Simulation summary

gas-phase ligand-exchange reaction Ti(N(CH₃)₂)4 + BCl₃ → Ti(N(CH₃)₂)3Cl + BCl₂N(CH₃)₂ | ωB97X-D3(BJ) | d(Ti-N) for the reacting bond of reactant 1: 1.90 Å | Mayer bond order (MBO) of the reactive Ti–N bond in the first reactant: 0.96 | Hirshfeld charge of Ti in the first reactant: 0.51 e | B–Cl interatomic distance for the bond undergoing reaction in the second reactant: 1.74 Å | Mayer's bond order for the reacting boron-chlorine bond in the second-listed reactant: 1.33 | Hirshfeld charge on B in the second reactant: 0.16 e
RuHCl(CO)₃(ads) → RuCl(CO)₃(ads) + H(ads) on RuAl(110) with mixed Al/Ru termination | RPBE//rev-vdW-DF2 (remark: this method puts whole depositions too far uphill) | ΔE_rxn (species adsorbed separately): -0.56 eV
ZnO in the NaCl (B1) structure with 2.08% germanium on the metal sites and compensating metal vacancies on 2.08% of them, no applied stress, one SQS realization with cell contents Zn₄₆GeO₄₈ | HSE06 on r2SCAN+rVV10 geometries (remark: not checked against measurements) | ΔEv relative to wurtzite (anion alignment): -0.12 eV | CBO with respect to the wurtzite phase (anion-aligned, positive if higher than in wurtzite): 0.26 eV
IrSi (Pnma), S trapped at a vacancy of Ir, S next to 4 Si and 1 Ir | r²SCAN | smallest ħω of the three localized S modes in a rigid host lattice: 33 meV | intermediate ħω of the three localized S modes in a rigid host lattice: 43 meV | highest vibrational mode energy ħω of S (host atoms fixed): 43 meV
H₂O₂-induced Ge–Ge bond oxidation in a GeH₂(GeH₃)-GeH₃ cluster modeling elemental Ge under aqueous conditions, +4 explicit H2O, 1 M etchant, 1-step oxidation | r2SCAN-D4/SMD//B3LYP-D4 (remark: this method missed its lab check; another saddle is lower in this method; ωB97M-V's barriers for Ge and SiGe are far above those from measured etch rates) | free energy of activation ΔG_act (25 °C, max. rise from reactants or any prior minimum): 129.8 kJ mol⁻¹ | log10 of the reaction rate per bond in 1/s from the Eyring equation at 25 °C with 1 M etchant: -9.9
Hf₀.₅Zr₀.₅O₂ in the tetragonal P42/nmc structure with La replacing 6.25% of the cations and Cl replacing 3.12% of the anions, no applied stress, one SQS realization with cell contents Hf₁₅Zr₁₅La₂O₆₂Cl₂ | r²SCAN (remark: the same calculation in r2SCAN+rVV10 missed its lab check; the tetragonal cell is distorted, and is tetragonal only on average) | mean static dielectric constant at fixed strain: 31.5 | smallest principal component of the clamped static dielectric tensor: 23.4 | middle eigenvalue of the static dielectric tensor at fixed strain: 29.6 | largest principal static dielectric constant at fixed strain: 41.7
iridium interstitial in amorphous LaAlO₃, charge state 0, averaged over the lowest-energy site in each cell | DD-PBE0 on r2SCAN geometries (remark: not checked against measurements; a learned potential made the glass) | solution energy relative to an isolated Ir atom: -2.97 eV
4H-SiC (P6₃mc, No. 186), carbon–magnesium defect pair (Cᵢ–Mg_Si), 4H polytype, charge -1, spin 1/2, on the quasi-cubic site of Si, about Cs symmetry, nucleus: Si with 4 C at 1.82 to 1.91 Å, 3.28 Å from the atom with the most spin, mean of 2 alike | HSE06 (remark: rough, as it's sensitive to the k-mesh; the isotropic part lacks core polarization) | isotropic hyperfine interaction with the ²⁹Si nucleus: -11.2 MHz | b(²⁹Si) (A∥ = a + 2b): -0.16 MHz
alpha-Al₂O₃, yttrium–magnesium defect pair (Y_Al–Mg_Al), charge 0, spin 1/2, about C1 symmetry, nucleus: O with 2 Al at 1.85 to 1.92 Å, 1 Mg at 2.00 Å and 1 Y at 2.11 Å, 2.22 Å from the atom with the most spin | HSE06 | oxygen-17 hyperfine interaction tensor eigenvalue closest to zero: -12.3 MHz | ¹⁷O A-tensor eigenvalue of intermediate magnitude: -12.6 MHz | principal component of A(¹⁷O) with the largest absolute value: -158 MHz | core-polarisation term of the isotropic ¹⁷O HFCC: 40.2 MHz
β-Ga₂O₃ (C2/m, No. 12), nitrogen–magnesium defect pair (N_O–Mg_Ga), charge +3, spin 1/2, on the O site with 3 Ga at a mean 1.91 Å and the Ga site with 6 O at a mean 2.00 Å, about C1 symmetry, nucleus: Ga with 4 O at 1.79 to 2.03 Å, 2.76 Å from the atom with the most spin | HSE06 | e²qQ/h for ⁶⁹Ga: 62.3 MHz | ηQ: 0.17 | atomic spin population (Voronoi partitioning): 0.009 electrons | atomic s spin population ρs (PAW sphere): 0.002 electrons | local p-channel spin population (PAW-sphere projection): 0.007 electrons | integrated d spin density inside the atomic PAW sphere: 0.002 electrons
reaction ZrCpCl2* + AlH3Cl* → ZrHCpCl2* + AlH2Cl* on Al-terminated D023-ZrAl3(110) | optB88-vdW//rev-vdW-DF2 (remark: this method puts whole depositions too far uphill) | ΔE_rxn (species adsorbed separately): -0.52 eV
YAG (Y3Al5O12) (Ia-3d), Ag on Y's site | HSE06 | d_min(Ag–O), q = -1: 2.22 Å | distance of the Ag atom from the lattice site, charge -1: 0.16 Å | d_min(Ag–O), q = -2: 2.46 Å | distance of the Ag atom from the lattice site, charge -2: 0.00 Å
amorphous In-Ga-O with In:Ga = 2:1, In atom (neighbours O at 2.13, 2.13, 2.15, 2.33 and 2.46 Å; nearest metal Ga at 2.93 Å; 1.96 Å from the defect) with the most spin in its sphere at an O vacancy (charge +1; the missing O was bonded to 2 In and 1 Ga; nearest metals In at 2.0 Å, Ga at 2.0 Å, In at 2.0 Å, In at 3.5 Å and In at 3.9 Å) | LAK on r2SCAN geometries (remark: not checked against measurements; a learned potential made the glass; the structure isn't a minimum in HSE06; it may ionize in a larger cell; the isotropic part lacks core polarization; this form is never the stable one in HSE06) | isotropic ¹¹⁵In HFCC: 1974 MHz | principal ¹¹⁵In hyperfine coupling constant of least magnitude: 1917 MHz | A_mid(¹¹⁵In) (hyperfine principal value of intermediate magnitude): 1918 MHz | largest-magnitude principal value of the ¹¹⁵In hyperfine tensor: 2086 MHz
Al(dmap)(CH₃)₂* → Al(CH₃)₂* + dmap* on Ni₂Al₃(101̄1) terminated by Al, dmap: 1-dimethylamino-2-propoxide | rev-vdW-DF2 (remark: this method missed its lab check; the barrier may be too low, as DFT didn't follow the whole path; DFT didn't follow the whole path) | activation energy from the adsorbed reactant: 0.47 eV | transition-state energy relative to the gas-phase reactant: -1.11 eV
a-Si₃N₄ surface model with 4.3 NH₂ sites and 4.3 NH sites per nm², etch step (*N)3Si(NH2) + HCl(g) → (*N)3SiCl + NH3(g) (HCl replacing NH2), reaction site: Si, initial bonds to N: 1.72, 1.75, 1.77 and 1.77 Å, bond broken: 1.72 Å, cell area: 1.16 nm² | RPBE//r2SCAN+rVV10 (remark: not checked against measurements; its edge-sharing tetrahedra may be unusually reactive; one patch of a glass that a learned potential made; one site of one small amorphous model; the surface is metastable, as it has a lower form) | overall reaction energy (isolated reactants to isolated products): -0.59 eV | ΔE_rxn from isolated reactants to adsorbed products (before desorption): -0.69 eV | desorption energy of the gas-phase product: 0.09 eV
a-SiO₂ with a surface fluorine concentration of 4.1 at./nm², etch step (*O)2SiF2 + CF3(g) → (*O)SiF2(CF3) + *O• (CF3• breaking the Si-O back bond, from the Si side), cleaving the 1.61 Å bond of one Si at the site, initially bound to F (1.56, 1.58 Å) and O (1.60, 1.61 Å), 1.45 nm² slab cell | transition-state theory on r2SCAN+rVV10 (remark: this method missed its lab check on barriers; a lower path may exist; one patch of a glass that a learned potential made; one site of one small amorphous model; semilocal DFT tends to lower or remove radicals' barriers; the surface is metastable, as it has a lower form) | log10 of the forward rate constant (s⁻¹) at 25 °C, starting from the adsorbed reactant: -35.8 | log10 of the forward rate constant (s⁻¹) at 250 °C, starting from the adsorbed reactant: -15.3 | log10 of the forward rate constant (s⁻¹) at 600 °C, starting from the adsorbed reactant: -4.4
amorphous indium gallium zinc oxide with an atomic ratio of In:Ga:Zn = 4:1:1, O atom (neighbours In at 2.18 Å (which has 5 O), In at 2.26 Å (5 O), In at 2.31 Å (6 O), In at 2.35 Å (5 O); 2.15 Å from the defect) at an O vacancy (charge +2; the missing O was bonded to 2 In and 1 Zn; nearest metals Zn at 1.9 Å, In at 1.9 Å, In at 2.3 Å, In at 3.1 Å and In at 3.2 Å) | LAK with a full core hole on r2SCAN geometries (remark: such values missed their lab check; a learned potential made the glass) | change in oxygen K-edge X-ray absorption onset energy from that of the same atom without the defect: 0.01 eV | E_centroid(with defect) − E_centroid(without defect) for the same atom's O K-edge absorption: -0.32 eV
clean Ge(100)-p(2×2) surface with asymmetric dimers, C atom (bonded to H and 2 C; one of 2 alike) of intact adsorbed MgCp2, at a coverage of 0.78/nm² | r2SCAN on r2SCAN+rVV10 geometries (remark: partly dissociated, with a bond stretched by over 18%; less sure, as electrons probably drifted into a level that the hole pulls down) | Bader charge on core-ionised C, counting the hole's positive charge: -1.23 e | gain in QTAIM electron population of the adsorbate due to the core hole (exaggerates the charge transfer): 0.34
zinc blende BN, manganese substituting for boron (Mn_B), total magnetization (μB): 1 for q = +1, 2 for q = 0, metastable minimum for q = 0 | HSE06 (remark: a lower electronic state was found; such values missed their lab check) | emission bandwidth at 0 K for electron capture by a center of charge +1: 0.49 eV | luminescence band width at 0 K for capture of a hole by the defect with charge 0: 0.54 eV
sodium interstitial in amorphous Ti₄₂Si₈N₅₀, initially placed in the largest voids and relaxed, averaged over sites | r²SCAN (remark: not checked against measurements; a learned potential made the glass) | E_sol (ref. bulk Na): -0.24 eV
complexation of aqueous Zr(OH)₄(H₂O)₂ by C₆H₁₃NO₄ to form Zr(C₆H₁₀NO₄)(OH)(H₂O)₂ plus 3 H₂O, ligand, in any protonation state: bicinate | r2SCAN-D4/SMD//B3LYP-D4 with no outer waters (remark: not checked against measurements, and ωB97M-V/SMD's mean absolute error on binding constants is 9.3 log units) | log10 equilibrium constant (25 °C): 7.0
wurtzite AlN (P6₃mc, No. 186), vacancy–scandium defect pair (V_N–Sc_Al), charge 0, spin 1/2, about Cs symmetry, nucleus: Al with 4 N at 1.86 to 1.90 Å, 3.26 Å from the atom with the most spin, mean of 2 alike | HSE06 (remark: the isotropic part lacks core polarization) | smallest-magnitude principal value of the ²⁷Al hyperfine tensor: 8.68 MHz | intermediate-magnitude principal component of A(²⁷Al): 8.69 MHz | largest-magnitude principal value of the ²⁷Al hyperfine tensor: 11.1 MHz
HfO2 (Pca21), C on O's site next to C on O's site, charge -2, at a 3-fold site of O and a 4-fold site of O, C1 symmetry, atom: one of the defect's two C, with 1 C, 4 Hf and 1 O as neighbours | r²SCAN | on-site force constant along the stiffest axis (all other atoms fixed): 30.0 eV/Å² | middle eigenvalue of the on-site force-constant matrix with all other atoms held fixed: 20.7 eV/Å² | self-force constant along the softest principal axis with the rest of the lattice frozen: 8.51 eV/Å²
single Ru adatom on bare rutile TiO2(110) | HSE06+D3(BJ)//r2SCAN+rVV10 (remark: the same calculation in r2SCAN+rVV10 missed its lab check on metal adatoms; the adatom is metastable, as it's lower once it enters or rearranges the surface; depends on the slab's thickness) | Eb of the adatom relative to the free atom (negative = bound): -2.291 eV